Relaxed structures from a DFT study of interstitial O near the interface of Al2O3 on GaN(0001)

They can include metastable forms and reference structures, such as a clean host or a free molecule. Learned potentials proposed many of the starting structures, and made any amorphous part.

A periodic cell (Al52Ga75H4N75O80, charge -1, net moment 1 μB), relaxed in r2SCAN:
286
Lattice="11.4785 0 0 -0.4415 11.47 0 -0.3313 -0.3754 23.6772" pbc="T T T"
N 0.789 10.069 0.041
N 2.526 3.996 0.077
N 7.84 5.525 0.079
N 6.546 0.175 0.24
N 8.754 2.469 0.156
N 10.95 4.787 0.189
N 4.733 6.268 0.198
N 6.942 8.556 0.176
N 3.896 9.37 0.2
N 0.385 1.626 0.345
N 1.68 7.053 0.26
N 10.036 7.823 0.304
N 9.153 10.877 0.298
Ga 5.17 1.485 0.669
Ga 2.18 2.186 0.734
Ga 7.37 3.747 0.664
Ga 2.533 10.632 0.742
Ga 8.31 0.739 0.849
Ga 10.504 2.983 0.801
Ga 4.312 4.465 0.76
Ga 1.223 5.235 0.809
Ga 9.565 5.997 0.816
Ga 6.543 6.755 0.801
Ga 3.468 7.579 0.829
Ga 0.333 8.342 0.834
Ga 5.661 9.836 0.836
Ga 10.964 11.298 0.836
Ga 8.674 9.073 0.892
N 5.186 1.439 2.669
N 2.127 2.2 2.709
N 7.394 3.726 2.688
N 4.304 4.486 2.725
N 2.533 10.621 2.715
N 8.288 0.685 2.787
N 10.505 2.964 2.768
N 1.231 5.256 2.76
N 9.607 6.011 2.777
N 6.519 6.787 2.761
N 3.428 7.562 2.768
N 0.349 8.32 2.777
N 8.715 9.082 2.82
N 5.641 9.855 2.776
N 10.947 11.35 2.78
Ga 5.641 3.212 3.336
Ga 6.508 0.185 3.37
Ga 3.437 0.93 3.355
Ga 0.357 1.684 3.367
Ga 8.724 2.481 3.376
Ga 2.549 3.972 3.379
Ga 10.94 4.744 3.397
Ga 7.835 5.493 3.369
Ga 4.753 6.269 3.368
Ga 1.666 7.036 3.402
Ga 10.052 7.796 3.398
Ga 6.948 8.566 3.416
Ga 3.862 9.356 3.376
Ga 0.794 10.097 3.416
Ga 9.17 10.874 3.412
N 6.513 0.174 5.324
N 3.422 0.923 5.316
N 0.345 1.679 5.332
N 8.732 2.46 5.34
N 5.637 3.215 5.303
N 2.535 3.974 5.338
N 7.841 5.507 5.326
N 4.75 6.28 5.324
N 3.86 9.346 5.331
N 10.938 4.741 5.356
N 1.657 7.031 5.353
N 10.056 7.798 5.352
N 6.959 8.579 5.36
N 0.781 10.09 5.361
N 9.176 10.869 5.362
Ga 4.31 4.489 5.935
Ga 8.282 0.672 5.969
Ga 5.182 1.439 5.954
Ga 2.099 2.189 5.981
Ga 10.504 2.951 5.981
Ga 7.4 3.727 5.959
Ga 1.218 5.25 5.998
Ga 9.604 6.013 5.972
Ga 6.523 6.785 5.956
Ga 3.424 7.557 5.958
Ga 0.337 8.307 5.997
Ga 8.738 9.08 5.983
Ga 5.627 9.862 5.963
Ga 2.54 10.617 5.982
Ga 10.944 11.373 5.997
N 8.284 0.656 7.923
N 5.167 1.439 7.901
N 2.088 2.187 7.943
N 10.51 2.938 7.946
N 7.405 3.727 7.911
N 4.305 4.499 7.879
N 9.598 6.008 7.924
N 6.531 6.802 7.902
N 3.417 7.561 7.908
N 0.338 8.297 7.949
N 8.756 9.076 7.933
N 5.623 9.87 7.91
N 2.524 10.615 7.929
N -0.083 -0.111 7.954
N 1.208 5.247 7.969
Ga 8.729 2.438 8.546
Ga 5.625 3.222 8.511
Ga 2.562 3.966 8.547
Ga 4.759 6.287 8.494
Ga 6.967 8.605 8.52
Ga 3.855 9.351 8.543
Ga 6.502 0.191 8.559
Ga 3.414 0.918 8.584
Ga 0.338 1.654 8.631
Ga 10.894 4.734 8.584
Ga 7.834 5.516 8.563
Ga 1.667 7.042 8.584
Ga 10.056 7.773 8.593
Ga 0.781 10.068 8.616
Ga 9.185 10.865 8.582
N 5.617 3.241 10.436
N 4.769 6.306 10.416
N 6.475 0.239 10.504
N 3.388 0.91 10.536
N 8.728 2.438 10.483
N 2.589 3.962 10.507
N 7.803 5.521 10.524
N 10.059 7.738 10.545
N 6.974 8.655 10.451
N 3.843 9.364 10.48
N 9.205 10.871 10.526
N 0.33 1.618 10.624
N 10.863 4.728 10.558
N 1.687 7.015 10.566
N 0.791 10.002 10.576
Ga 1.211 5.201 11.01
Ga 10.463 2.912 11.15
Ga 7.38 3.706 11.05
Ga 4.363 4.544 11.076
Ga 6.5 6.858 11.074
Ga 3.478 7.577 11.085
Ga 8.76 9.095 11.095
Ga 5.62 9.914 11.067
Ga 8.268 0.654 11.179
Ga 5.133 1.506 11.169
Ga 2.109 2.196 11.193
Ga 2.526 10.597 11.206
Ga 9.525 6.005 11.283
Ga 0.327 8.223 11.262
Ga -0.523 11.252 11.298
H 8.295 0.583 12.71
O 1.078 5.01 12.838
O 6.571 7.375 12.835
O 4.765 1.919 12.943
O 7.296 3.353 12.868
O 4.753 4.766 12.922
O 3.877 7.515 12.882
O 9.056 8.945 12.92
O 5.317 10.007 12.878
O 1.82 2.433 13.022
O 10.377 2.988 13.083
O 9.026 6.112 13.137
O -0.263 10.671 13.082
O 2.536 10.819 13.084
O 0.21 7.829 13.161
Al 5.587 3.288 13.749
Al 8.129 7.654 13.669
Al 0.497 3.569 13.796
Al 5.287 8.393 13.809
Al 8.702 2.891 13.89
Al 4.022 6.075 13.906
Al 0.818 6.357 13.947
Al 4.139 10.907 13.947
Al 10.55 9.178 14.077
Al 1.109 11.11 14.3
Al 2.839 2.362 14.493
O 8.63 1.308 14.729
O 2.422 6.19 14.738
O -0.295 5.207 14.843
O 6.95 8.62 14.843
Al 9.334 5.723 14.925
O 5.519 0.473 15.016
O 4.112 3.544 14.99
O 4.238 9.425 14.969
O 0.393 0.768 15.135
O 5.067 6.862 15.056
O 9.64 7.622 15.088
O 3.042 0.714 15.202
O 6.653 2.961 15.212
O 8.961 4.005 15.183
O 0.691 9.601 15.227
O 9.422 10.237 15.211
O 1.372 3.11 15.333
Al 10.124 0.496 15.353
Al 7.013 1.161 15.594
O 7.509 5.933 15.624
Al 7.943 9.632 15.943
Al 6.491 7.312 16.121
Al 7.445 4.212 16.28
Al 4.487 0.841 16.515
Al 2.413 6.507 16.482
Al 0.616 1.954 16.606
O 7.232 11.082 16.552
Al 4.296 3.947 16.71
Al -0.172 5.089 16.666
Al 4.064 9.165 16.659
O 10.301 1.476 16.795
O 0.725 6.551 16.843
O 2.587 8.223 16.828
O 9.702 5.836 16.932
Al 0.956 9.072 16.891
Al 9.61 7.617 17.017
O 7.95 8.246 17.058
O 6.145 1.437 17.209
O 3.811 2.356 17.321
O 5.887 4.513 17.318
O 5.321 8.063 17.338
O 3.202 5.221 17.372
O 10.744 8.913 17.429
O 0.024 3.548 17.477
O 3.968 10.752 17.462
O 8.488 3.826 17.774
O 1.438 1.293 18.036
Al 9.568 2.472 18.023
Al 7.148 0.364 18.081
O 1.538 9.831 18.474
O 8.511 1.189 18.717
Al 9.033 5.383 18.689
O 9.686 7.243 18.996
Al 3.436 2.346 19.058
Al 5.893 4.668 19.134
Al 5.057 7.681 19.051
Al 10.228 9.258 19.127
Al 1.493 -0.037 19.183
O 2.205 3.655 19.275
O 10.716 4.987 19.314
O 8.633 10.075 19.279
O 5.887 10.818 19.264
O -0.662 10.977 19.345
Al 0.348 3.505 19.355
Al 2.915 5.332 19.361
O 4.631 6.008 19.365
O 1.659 6.637 19.44
O 3.727 8.809 19.421
Al 4.075 10.648 19.362
O 10.583 2.209 19.504
O 3.389 0.608 19.593
O 7.47 5.329 19.621
Al 9.835 0.472 19.674
O 4.92 3.258 19.688
Al 1.921 8.437 19.656
Al -0.217 6.636 19.853
O 6.453 8.119 19.949
Al 7.087 9.706 19.892
O 0.099 8.484 20.092
O 1.58 -0.291 21.131
O 0.657 3.869 21.18
O 9.155 0.482 21.313
O 3.077 5.154 21.283
O 3.963 10.622 21.327
O 6.854 2.157 21.408
O 3.429 2.303 21.512
O 8.838 4.079 21.506
O 2.024 8.641 21.478
Al 5.34 2.959 21.578
O 5.793 4.817 21.559
Al 7.549 5.228 21.626
O 10.745 6.257 21.556
Al 3.155 0.467 21.665
O 7.986 6.975 21.737
O 10.002 9.229 21.746
O 7.196 9.747 21.662
O 4.802 7.647 21.763
Al 0.45 9.584 21.756
Al 8.537 2.203 21.889
Al 2.268 3.675 21.861
Al 6.593 8.086 21.907
Al 10.567 4.319 21.957
Al 4.467 5.91 22.018
Al 3.642 9.01 22.02
O 10.393 2.44 22.105
Al 9.628 7.481 22.147
Al 8.735 10.436 22.154
H 6.264 -0.228 22.896
H 1.331 6.693 22.916
H -0.049 1.314 23.004
N 3.103 0.515 23.65
N 5.266 2.87 23.658

A periodic cell (Al52Ga75H4N75O80, charge +2), relaxed in r2SCAN:
286
Lattice="11.4785 0 0 -0.4415 11.47 0 -0.3313 -0.3754 23.6772" pbc="T T T"
O 7.945 5.416 0.041
N 0.793 10.078 0.02
N 8.753 2.437 0.088
N 2.525 3.985 0.056
N 10.956 4.756 0.072
N 4.693 6.243 0.081
N 6.959 8.47 0.132
N 6.543 0.137 0.228
N 0.339 1.664 0.168
N 1.655 7.051 0.214
N 3.909 9.358 0.171
N 10.021 7.811 0.277
N 9.145 10.847 0.278
Ga 6.505 6.631 0.48
Ga 5.161 1.466 0.661
Ga 2.16 2.176 0.683
Ga 10.494 2.984 0.749
Ga 7.36 3.637 0.68
Ga 4.298 4.454 0.721
Ga 2.544 10.626 0.728
Ga 8.306 0.699 0.836
Ga 1.234 5.226 0.768
Ga 9.696 5.999 0.81
Ga 3.441 7.581 0.77
Ga 0.332 8.362 0.815
Ga 5.667 9.786 0.823
Ga 10.963 11.319 0.78
Ga 8.662 9.047 0.894
N 6.897 6.437 2.347
N 5.192 1.487 2.651
N 2.119 2.204 2.653
N 10.524 2.963 2.701
N 7.443 3.712 2.654
N 4.31 4.524 2.688
N 1.271 5.263 2.713
N 9.773 6 2.733
N 3.284 7.635 2.706
N 0.302 8.367 2.747
N 2.538 10.65 2.693
N 10.955 11.378 2.721
N 8.293 0.68 2.764
N 8.695 9.084 2.821
N 5.632 9.89 2.765
N 6.146 7.143 3.069
Ga 3.44 0.954 3.34
Ga 5.652 3.262 3.334
Ga 6.498 0.243 3.372
Ga 0.372 1.688 3.354
Ga 8.773 2.442 3.378
Ga 2.555 3.958 3.352
Ga 11.041 4.707 3.4
Ga 8.129 5.354 3.396
Ga 4.423 6.3 3.402
Ga 1.575 7.071 3.386
Ga 10.053 7.821 3.416
Ga 3.839 9.383 3.374
Ga 0.799 10.13 3.398
Ga 9.205 10.894 3.404
Ga 6.985 8.835 3.622
N 6.522 0.211 5.314
N 3.435 0.956 5.293
N 0.36 1.706 5.305
N 8.752 2.484 5.318
N 5.657 3.256 5.279
N 2.551 3.997 5.304
N 10.959 4.755 5.338
N 7.874 5.544 5.277
N 4.732 6.316 5.306
N 1.655 7.057 5.329
N 3.873 9.378 5.319
N 0.79 10.12 5.337
N 9.199 10.901 5.344
N 10.063 7.827 5.35
N 6.989 8.677 5.488
Ga 4.319 4.505 5.937
Ga 6.535 6.831 5.921
Ga -0.073 -0.064 6.002
Ga 8.296 0.695 5.977
Ga 5.191 1.476 5.954
Ga 2.113 2.214 5.977
Ga 10.525 2.969 5.99
Ga 7.418 3.753 5.956
Ga 1.24 5.273 6
Ga 9.641 6.043 5.99
Ga 3.409 7.609 5.977
Ga 0.351 8.342 6.003
Ga 8.791 9.131 6.048
Ga 5.607 9.93 6.029
Ga 2.545 10.654 5.981
N -0.067 -0.08 7.948
N 8.299 0.682 7.918
N 5.184 1.471 7.891
N 2.106 2.215 7.927
N 10.529 2.963 7.936
N 7.425 3.757 7.888
N 4.322 4.529 7.863
N 9.619 6.035 7.919
N 6.549 6.825 7.863
N 3.429 7.594 7.904
N 0.357 8.328 7.944
N 5.625 9.91 7.947
N 2.537 10.646 7.92
N 1.228 5.274 7.956
N 8.788 9.111 7.967
Ga 8.747 2.467 8.543
Ga 5.645 3.251 8.506
Ga 2.58 3.99 8.546
Ga 4.779 6.319 8.485
Ga 6.984 8.63 8.518
Ga 6.518 0.231 8.581
Ga 3.43 0.948 8.587
Ga 0.361 1.682 8.635
Ga 10.916 4.758 8.585
Ga 7.848 5.545 8.556
Ga 1.683 7.069 8.588
Ga 10.083 7.799 8.61
Ga 3.858 9.383 8.566
Ga 0.797 10.1 8.623
Ga 9.206 10.905 8.606
N 5.641 3.266 10.423
N 4.79 6.335 10.399
N 6.997 8.673 10.444
N 6.496 0.266 10.519
N 3.406 0.937 10.535
N 8.748 2.467 10.471
N 2.612 3.986 10.498
N 10.887 4.754 10.548
N 7.823 5.546 10.507
N 10.082 7.764 10.549
N 3.856 9.387 10.493
N 9.223 10.905 10.541
N 0.356 1.647 10.62
N 1.706 7.041 10.56
N 0.808 10.033 10.579
Ga 7.401 3.734 11.045
Ga 1.236 5.226 10.999
Ga 10.485 2.938 11.134
Ga 4.388 4.571 11.06
Ga 6.519 6.876 11.067
Ga 3.498 7.595 11.092
Ga 8.78 9.122 11.095
Ga 5.644 9.93 11.06
Ga 8.288 0.691 11.188
Ga 5.15 1.536 11.172
Ga 2.132 2.225 11.203
Ga 2.543 10.627 11.213
Ga 9.545 6.028 11.269
Ga 0.351 8.252 11.259
Ga -0.502 11.286 11.305
H 8.332 0.66 12.72
O 1.124 5.036 12.826
O 6.595 7.381 12.829
O 4.78 1.958 12.937
O 7.324 3.372 12.863
O 4.793 4.793 12.894
O 3.888 7.501 12.889
O 9.082 8.972 12.921
O 5.358 9.983 12.874
O 1.829 2.458 13.039
O 10.402 3.005 13.064
O 9.041 6.135 13.117
O -0.238 10.718 13.093
O 2.572 10.848 13.094
O 0.238 7.868 13.161
Al 5.61 3.322 13.72
Al 8.152 7.675 13.653
Al 0.51 3.6 13.777
Al 5.308 8.366 13.799
Al 8.738 2.887 13.86
Al 4.032 6.055 13.914
Al 0.852 6.388 13.921
Al 4.186 10.868 13.922
Al 10.58 9.211 14.062
Al 1.143 11.159 14.301
Al 2.84 2.414 14.512
O 8.656 1.331 14.758
O -0.284 5.236 14.796
O 2.431 6.203 14.759
Al 9.352 5.728 14.884
O 6.973 8.611 14.85
O 5.525 0.464 14.994
O 4.1 3.632 14.96
O 4.256 9.404 14.963
O 5.09 6.842 15.059
O 9.662 7.617 15.089
O 0.413 0.8 15.159
O 3.024 0.769 15.229
O 6.637 2.971 15.208
O 8.985 4.008 15.157
O 0.727 9.648 15.231
O 9.451 10.237 15.22
Al 10.145 0.493 15.364
O 1.348 3.167 15.362
Al 7.016 1.169 15.573
O 7.548 5.938 15.64
Al 7.963 9.634 15.936
Al 6.51 7.306 16.113
Al 7.471 4.211 16.243
Al 4.491 0.837 16.475
Al 2.423 6.492 16.503
O 7.244 11.084 16.547
Al 0.622 1.964 16.62
Al -0.137 5.026 16.587
Al 4.074 9.149 16.649
Al 4.329 3.971 16.678
O 10.333 1.396 16.86
O 9.755 5.809 16.936
O 0.761 6.443 16.922
O 2.583 8.216 16.855
Al 0.992 9.129 16.882
Al 9.636 7.6 16.984
O 7.985 8.265 17.08
O 6.136 1.437 17.194
O 3.815 2.38 17.249
O 5.91 4.534 17.302
O 5.331 8.043 17.344
O 3.248 5.224 17.421
O 10.791 8.879 17.427
O 3.971 10.749 17.447
O -0.039 3.532 17.505
O 8.499 3.8 17.74
Al 9.549 2.435 18.013
Al 7.131 0.359 18.061
O 1.519 1.405 18.125
O 1.565 9.864 18.479
Al 9.087 5.346 18.622
O 8.475 1.173 18.761
Al 3.253 2.302 18.911
O 9.699 7.192 18.993
Al 5.865 4.622 19.084
Al 5.071 7.671 19.05
Al 10.277 9.297 19.093
Al 1.528 -0.022 19.21
O 5.903 10.776 19.239
O 2.121 3.667 19.328
Al 2.908 5.307 19.338
Al 4.086 10.65 19.336
O -0.63 11.013 19.301
Al 0.3 3.437 19.364
O 3.751 8.804 19.428
O 8.688 10.105 19.362
O 10.541 2.18 19.505
O 10.686 4.927 19.484
O 4.652 6.002 19.46
O 1.67 6.637 19.458
O 3.396 0.608 19.598
O 7.508 5.204 19.598
Al 1.942 8.44 19.636
Al 9.851 0.481 19.664
O 4.808 3.287 19.654
Al -0.195 6.655 19.795
Al 7.112 9.67 19.841
O 6.514 8.064 19.922
O 0.109 8.499 20.073
O 1.58 -0.283 21.136
O 6.729 2.086 21.331
O 0.534 3.576 21.298
O 3.021 5.108 21.265
O 3.986 10.625 21.315
O 9.314 0.602 21.409
Al 7.619 5.097 21.406
Al 5.237 2.938 21.506
O 8.938 3.853 21.55
O 10.787 6.31 21.55
O 2.039 8.643 21.462
O 3.43 2.283 21.558
O 5.85 4.783 21.591
O 7.236 9.721 21.627
Al 3.174 0.455 21.652
O 8.002 6.838 21.74
O 4.829 7.644 21.724
O 10.015 9.23 21.744
Al 0.473 9.579 21.742
Al 2.231 3.616 21.839
Al 10.609 4.504 21.843
Al 6.627 8.041 21.835
Al 8.348 2.105 21.866
Al 4.453 5.896 21.863
Al 3.664 9.009 21.983
Al 9.62 7.499 22.12
Al 8.759 10.447 22.128
H -0.007 1.269 22.823
H 6.237 -0.267 22.882
H 1.3 6.703 22.871
N 3.102 0.505 23.638
N 5.279 2.867 23.653

A periodic cell (Al52Ga75H4N75O80), relaxed in r2SCAN:
286
Lattice="11.4785 0 0 -0.4415 11.47 0 -0.3313 -0.3754 23.6772" pbc="T T T"
N 0.787 10.077 0.026
N 8.763 2.443 0.09
N 2.541 4.005 0.08
N 10.958 4.77 0.111
N 4.712 6.273 0.092
N 6.948 8.588 0.074
N 6.541 0.186 0.222
N 0.35 1.673 0.184
N 1.67 7.06 0.245
N 3.9 9.368 0.186
N 10.017 7.808 0.281
N 9.152 10.861 0.277
Ga 6.494 6.798 0.61
Ga 5.164 1.497 0.676
Ga 2.169 2.194 0.704
Ga 7.368 3.678 0.688
Ga 2.538 10.63 0.744
Ga 8.308 0.713 0.847
Ga 10.495 2.99 0.769
Ga 4.333 4.496 0.753
Ga 1.236 5.239 0.802
Ga 9.62 6 0.833
Ga 3.47 7.584 0.833
Ga 0.325 8.351 0.832
Ga 5.656 9.839 0.841
Ga 10.961 11.323 0.794
Ga 8.648 9.049 0.894
N 7.095 6.386 2.247
N 5.171 1.514 2.658
N 2.124 2.213 2.67
N 10.539 2.94 2.718
N 7.469 3.599 2.657
N 4.33 4.54 2.712
N 1.276 5.254 2.739
N 2.512 10.651 2.704
N 10.949 11.368 2.734
N 8.303 0.654 2.772
N 9.762 5.941 2.755
N 6.056 7.274 2.751
N 3.292 7.626 2.757
N 0.285 8.343 2.763
N 8.682 9.082 2.814
N 5.582 10.014 2.763
Ga 3.438 0.952 3.34
Ga 5.667 3.27 3.328
Ga 6.491 0.278 3.373
Ga 0.38 1.675 3.36
Ga 8.786 2.407 3.381
Ga 2.586 3.977 3.362
Ga 11.036 4.692 3.404
Ga 8.028 5.321 3.369
Ga 4.603 6.342 3.405
Ga 1.592 7.061 3.4
Ga 10.004 7.775 3.389
Ga 3.843 9.388 3.364
Ga 0.782 10.107 3.399
Ga 9.187 10.859 3.4
Ga 6.886 8.76 3.465
N 6.518 0.212 5.326
N 3.429 0.943 5.302
N 0.357 1.687 5.318
N 8.754 2.464 5.334
N 5.649 3.244 5.29
N 2.545 3.982 5.322
N 7.853 5.514 5.287
N 1.639 7.044 5.35
N 10.044 7.804 5.341
N 3.86 9.368 5.324
N 0.78 10.103 5.345
N 10.956 4.735 5.354
N 4.714 6.295 5.352
N 6.965 8.643 5.397
N 9.19 10.883 5.35
Ga 4.313 4.503 5.942
Ga 6.515 6.816 5.893
Ga 11.393 -0.085 5.996
Ga 8.292 0.679 5.973
Ga 5.185 1.469 5.952
Ga 2.108 2.202 5.976
Ga 10.52 2.953 5.99
Ga 7.412 3.735 5.953
Ga 1.233 5.26 5.999
Ga 9.617 6.019 5.965
Ga 3.405 7.587 5.966
Ga 0.327 8.322 5.99
Ga 8.747 9.1 5.994
Ga 5.615 9.904 5.981
Ga 2.539 10.637 5.973
N 8.293 0.669 7.924
N 5.174 1.458 7.899
N 2.097 2.202 7.937
N 10.522 2.949 7.948
N 7.418 3.74 7.9
N 4.314 4.51 7.882
N 9.609 6.019 7.913
N 6.542 6.816 7.861
N 3.417 7.585 7.912
N 0.342 8.314 7.944
N 8.77 9.094 7.94
N 5.622 9.895 7.923
N 2.528 10.635 7.924
N -0.075 -0.094 7.952
N 1.22 5.261 7.968
Ga 8.739 2.453 8.543
Ga 5.637 3.238 8.508
Ga 2.573 3.978 8.547
Ga 7.838 5.535 8.543
Ga 4.771 6.309 8.472
Ga 6.973 8.616 8.501
Ga 3.856 9.372 8.547
Ga 6.509 0.212 8.564
Ga 3.423 0.935 8.584
Ga 0.353 1.667 8.631
Ga 10.906 4.747 8.578
Ga 1.673 7.059 8.58
Ga 10.064 7.787 8.588
Ga 0.788 10.085 8.613
Ga 9.195 10.882 8.586
N 5.635 3.256 10.433
N 4.783 6.326 10.399
N 6.988 8.667 10.438
N 6.487 0.256 10.512
N 3.4 0.928 10.539
N 8.742 2.455 10.48
N 2.603 3.976 10.506
N 7.815 5.537 10.509
N 10.071 7.753 10.54
N 3.852 9.379 10.486
N 9.216 10.89 10.531
N 0.348 1.635 10.626
N 10.877 4.745 10.553
N 1.697 7.031 10.563
N 0.802 10.021 10.577
Ga 7.395 3.725 11.044
Ga 1.226 5.217 10.998
Ga 10.478 2.929 11.136
Ga 4.38 4.564 11.058
Ga 6.511 6.872 11.059
Ga 3.491 7.588 11.081
Ga 8.771 9.11 11.085
Ga 5.635 9.923 11.054
Ga 8.28 0.674 11.18
Ga 5.144 1.526 11.172
Ga 2.125 2.215 11.2
Ga 2.538 10.615 11.205
Ga 9.535 6.02 11.265
Ga 0.34 8.24 11.251
Ga -0.51 11.272 11.296
H 8.317 0.627 12.714
O 1.112 5.028 12.83
O 6.587 7.382 12.826
O 4.78 1.952 12.946
O 7.321 3.373 12.868
O 4.78 4.787 12.901
O 3.883 7.505 12.884
O 9.076 8.964 12.916
O 5.346 9.99 12.873
O 1.835 2.452 13.039
O 10.401 3.001 13.073
O 9.036 6.131 13.125
O -0.245 10.707 13.089
O 2.564 10.84 13.091
O 0.229 7.858 13.161
Al 5.608 3.321 13.731
Al 8.144 7.671 13.651
Al 0.515 3.59 13.782
Al 5.3 8.374 13.797
Al 8.735 2.898 13.869
Al 4.028 6.062 13.91
Al 0.843 6.379 13.926
Al 4.176 10.881 13.929
Al 10.573 9.202 14.06
Al 1.137 11.149 14.294
Al 2.854 2.408 14.51
O 8.656 1.333 14.749
O -0.286 5.232 14.812
O 2.428 6.202 14.755
O 6.97 8.616 14.846
Al 9.346 5.734 14.899
O 5.533 0.467 14.999
O 4.117 3.62 14.979
O 4.255 9.412 14.967
O 0.414 0.796 15.148
O 5.087 6.849 15.053
O 9.657 7.622 15.093
O 3.039 0.758 15.22
O 6.645 2.977 15.216
O 8.982 4.013 15.168
O 0.721 9.642 15.228
O 9.446 10.239 15.211
Al 10.145 0.496 15.356
O 1.364 3.154 15.356
Al 7.022 1.174 15.578
O 7.535 5.938 15.64
Al 7.962 9.637 15.936
Al 6.505 7.312 16.115
Al 7.47 4.216 16.27
Al 4.498 0.841 16.486
Al 2.421 6.491 16.502
O 7.254 11.092 16.547
Al 0.63 1.96 16.618
Al -0.153 5.042 16.611
Al 4.348 3.97 16.704
Al 4.071 9.155 16.657
O 10.334 1.402 16.846
O 2.581 8.218 16.839
O 9.738 5.82 16.939
O 0.755 6.46 16.913
Al 0.988 9.126 16.883
Al 9.63 7.607 17.005
O 7.977 8.267 17.074
O 6.148 1.441 17.195
O 3.823 2.376 17.264
O 5.927 4.528 17.346
O 5.329 8.048 17.338
O 3.248 5.224 17.407
O 10.784 8.893 17.425
O 3.974 10.755 17.447
O -0.036 3.528 17.49
O 8.513 3.809 17.752
Al 9.58 2.453 18.011
Al 7.152 0.375 18.066
O 1.518 1.383 18.099
O 1.563 9.863 18.472
Al 9.08 5.352 18.66
O 8.495 1.195 18.755
Al 3.302 2.32 18.948
O 9.701 7.213 18.988
Al 5.072 7.677 19.054
Al 10.281 9.301 19.103
Al 1.538 -0.018 19.206
Al 5.891 4.633 19.16
O 5.91 10.793 19.232
O 2.133 3.672 19.307
O 8.69 10.122 19.304
Al 4.094 10.655 19.348
O -0.62 11.014 19.313
Al 0.316 3.46 19.372
O 10.722 4.955 19.424
Al 2.924 5.313 19.35
O 4.655 6.008 19.427
O 3.75 8.816 19.4
O 10.576 2.185 19.495
O 1.683 6.643 19.452
O 3.4 0.61 19.593
Al 1.949 8.447 19.642
Al 9.866 0.493 19.663
O 4.814 3.276 19.659
O 7.541 5.197 19.661
Al -0.188 6.661 19.8
Al 7.127 9.684 19.822
O 6.518 8.086 19.903
O 0.119 8.497 20.068
O 1.588 -0.281 21.137
O 6.748 2.106 21.333
O 0.554 3.615 21.298
O 3.041 5.115 21.265
O 3.982 10.622 21.314
O 9.332 0.61 21.399
Al 5.25 2.949 21.546
O 8.995 3.83 21.521
O 5.831 4.783 21.536
Al 7.635 5.091 21.544
O 10.775 6.304 21.542
O 2.045 8.652 21.46
O 3.422 2.288 21.551
O 7.255 9.759 21.587
Al 3.174 0.458 21.675
O 8.002 6.879 21.726
O 4.825 7.654 21.696
O 10.018 9.238 21.726
Al 6.63 8.079 21.835
Al 0.477 9.584 21.758
Al 8.368 2.117 21.878
Al 2.245 3.636 21.874
Al 10.623 4.504 21.907
Al 4.467 5.905 21.909
Al 3.665 9.009 22.014
Al 9.615 7.505 22.13
Al 8.766 10.462 22.137
H 0.003 1.274 22.84
H 6.243 -0.216 22.878
H 1.334 6.71 22.902
O 7.65 4.998 23.545
N 3.102 0.515 23.647
N 5.281 2.89 23.644
